Computed values

Compound  Symmetry  System  Functional  Remark  Result
Y3Os  Pnma  relaxed using the r2SCAN functional, c the shortest axis and b the longest  PBEsol + Boltzmann transport with a constant mean free path  the same calculation in r2SCAN missed its lab check  ordinary Hall effect (OHE) coefficient in a weak a-axis magnetic field at 295 K (negative for electrons) -2.11 ×10⁻¹⁰ m³/C; weak-field ordinary Hall coefficient at 295 K with the magnetic field along the b axis -10.9 ×10⁻¹⁰ m³/C; normal Hall coefficient at 295 K in a weak magnetic field parallel to c (negative for n-type conduction) -3.01 ×10⁻¹⁰ m³/C; direction-averaged initial slope dρ_H/dB of the ordinary Hall resistivity at 295 K (negative if electron-like) -5.36 ×10⁻¹⁰ m³/C
pair of neutral Ne and V atoms in vacuum  -  for the lowest state found, signed by the polarity of the vanadium end  scalar-relativistic r2SCAN  -  dipole moment at R = 1.5 Å -2.44 D; dipole moment at R = 1.6 Å -2.15 D; dipole moment at R = 1.8 Å -1.77 D; dipole moment at R = 2 Å -1.51 D; dipole moment at R = 2.2 Å -1.26 D; dipole moment at R = 2.4 Å -1.01 D
OH-terminated amorphous SiO2 (4.1 OH nm⁻²)  -  reaction CH3O3S* + H* → MeSO3H at a full inhibitor layer of methanesulfonic acid (bound by MeSO3H + OH* → CH3SO3* + H2O; 3.4 per nm²), A = 1.45 nm² per cell  transition-state theory on r2SCAN+rVV10  this method missed its lab check on layers' densities and losses; one patch of a glass that a learned potential made; the products lie above the transition state; the slab has a lower form  Arrhenius activation energy for the forward reaction (250 °C) 1.01 eV; forward log10 A (A in s⁻¹, 250 °C) 12.1; decadic logarithm of the rate constant for the forward step in s⁻¹ at 250 °C 2.4
oxidative reaction of H2O2 with the Ge–H bond of GeH(SiH3)2–H (a molecular model of SiGe) in aqueous medium  -  etchant conc. 1 M, single-step oxidation, 3 added explicit H₂O  r2SCAN-D4/SMD//B3LYP-D4  this method missed its lab check; the change with temperature is unreliable; B3LYP-D4 and ωB97M-V disagree, so the saddle may be misplaced; ωB97M-V's barriers for Ge and SiGe are far above those from measured etch rates  log10 k (Eyring, per bond, k in s⁻¹, 80 °C, 1 M etchant) -1.5
the gas-phase dissociative ionization e⁻ + WCl5(AsH3) → WCl5⁺ + AsH3 + 2 e⁻  -  -  B2GP-PLYP-D3(BJ)//ωB97X-D3(BJ)  not checked against measurements  thermochemical reaction threshold ΔE(0 K) 9.11 eV
reaction cyclo[C(CH2CH3)CH2CH2CHCH]* → EtCpH* + H* on Si-terminated CoSi2(111)  -  EtCpH: 1-ethylcyclopentadiene  RPBE//rev-vdW-DF2  not checked against measurements  ΔE_rxn (species adsorbed separately) 0.61 eV
pair of neutral Be and Cs atoms in vacuum  -  lowest potential curve found, separated-atom asymptote set to zero  scalar-relativistic ωB97M-V  not checked against measurements  two-body interaction energy at 0.4 Å separation 906.4 eV; two-body interaction energy at 0.45 Å separation 680.8 eV; two-body interaction energy at 0.5 Å separation 519.4 eV; two-body interaction energy at 0.6 Å separation 311.0 eV; two-body interaction energy at 0.7 Å separation 194.1 eV; two-body interaction energy at 0.8 Å separation 127.5 eV
OH-terminated amorphous Ta2O5 (4.7 OH nm⁻²)  -  reaction C5H13O2Si* + H* → C3H8 + C2H6O2Si* at a full inhibitor layer of trimethoxy(propyl)silane (bound by Si(nPr)(OMe)3 + H* → SiC5H13O2* + CH4O; 1.6 per nm²), A = 1.27 nm² per cell  transition-state theory on r2SCAN+rVV10  this method missed its lab check on layers' densities and losses; one patch of a glass that a learned potential made; the loss may only thin the layer; the slab has a lower form; with estimated vibrations  log10 of the net turnover frequency in s⁻¹ at 150 °C, neglecting competing reactions -7.8; log10 of the net turnover frequency in s⁻¹ at 250 °C, neglecting competing reactions -3.7; log10 of the net turnover frequency in s⁻¹ at 350 °C, neglecting competing reactions -1.0; log10 of the net turnover frequency in s⁻¹ at 450 °C, neglecting competing reactions 1.0